Calculated properties

| formula | symmetry | case | method | cleavage energy [J/m2] |
|---|---|---|---|---|
| ZrMoSe4 | Cm | sheet, 2 layers | PBE+D3(BJ) | 0.6 |